First-principles data

Compound	Symmetry	Functional	Tuned share of exact exchange at short range [%]	Spread of the Wannier function that it's tuned on [Å²]
Mg$_2$HgSe$_3$	Cmc2$_1$	an optimally tuned hybrid (PBE-based)	35.1	2.35
KGeIO$_6$	P312	an optimally tuned hybrid (PBE-based)	29.3	2.66
YZn3P3	P63/mmc	an optimally tuned hybrid (PBE-based)	19.9	3.94
Sr2InF7	P21/c	an optimally tuned hybrid (PBE-based)	41.9	0.66
Y$_6$MgSi$_2$S$_{14}$	P3	an optimally tuned hybrid (PBE-based)	28.3	2.49
K$_2$PtTe$_2$	Immm	an optimally tuned hybrid (PBE-based)	33.8	2.99
CsAgHfSe$_3$	Cmcm	an optimally tuned hybrid (PBE-based)	28.4	2.99
HgZn$_2$Te$_3$	Cc	an optimally tuned hybrid (PBE-based)	29.8	4.04
double perovskite Sr$_2$CaMoO$_6$	-	an optimally tuned hybrid (PBE-based)	21.1	1.30
Ga$_2$GeTe	I-42d	an optimally tuned hybrid (PBE-based)	23.7	4.47
Zr$_2$O(PO$_4$)$_2$	Cmce	an optimally tuned hybrid (PBE-based)	26.6	1.33
Ag$_2$SiP$_2$	I-42d	an optimally tuned hybrid (PBE-based)	19.5	3.28
Rb$_2$TeCl$_4$	I4/mmm	an optimally tuned hybrid (PBE-based)	46.3	4.19
ordered ZnSe$_{0.8}$S$_{0.2}$	I-4	an optimally tuned hybrid (PBE-based)	34.0	3.06
La$_5$B$_4$N$_9$	Pbcm	an optimally tuned hybrid (PBE-based)	16.1	2.37
SnGe2O6	C2/c	an optimally tuned hybrid (PBE-based)	29.1	0.89
AgGaTeSe	I2$_1$2$_1$2$_1$	an optimally tuned hybrid (PBE-based)	31.1	3.10
ordered CuIn$_{0.5}$Al$_{0.5}$S$_2$	I-4	an optimally tuned hybrid (PBE-based)	25.2	3.57
anti-Ruddlesden–Popper Ca$_4$Bi$_2$O	-	an optimally tuned hybrid (PBE-based)	35.3	3.85
Tl2CdGeTe4	I-42m	an optimally tuned hybrid (PBE-based)	25.5	5.07
CdSnO3	Pnma	an optimally tuned hybrid (PBE-based)	23.2	1.01
GeAs$_4$Te$_7$	P-3m1	an optimally tuned hybrid (PBE-based)	19.3	7.21
AgCu$_2$AsS$_4$	I-42m	an optimally tuned hybrid (PBE-based)	24.8	0.78
double perovskite Sr$_2$YTaO$_6$	-	an optimally tuned hybrid (PBE-based)	26.3	1.25
ordered AlSe$_{0.5}$S$_{0.5}$	P3m1	an optimally tuned hybrid (PBE-based)	14.8	4.03
CsCuHfSe$_3$	Cmcm	an optimally tuned hybrid (PBE-based)	31.8	2.98
AgHg$_2$BS$_4$	Pmn2$_1$	an optimally tuned hybrid (PBE-based)	23.9	2.21
stannite Cu$_2$ZnSiTe$_4$	I-42m	an optimally tuned hybrid (PBE-based)	31.0	3.17
BaMgO2	P3121	an optimally tuned hybrid (PBE-based)	27.9	1.56
Al$_2$SnO$_5$	Cmcm	an optimally tuned hybrid (PBE-based)	32.6	0.87
LiSr4B3N6	Im-3m	an optimally tuned hybrid (PBE-based)	26.6	1.69
In2SeS2	I41md	an optimally tuned hybrid (PBE-based)	34.5	2.30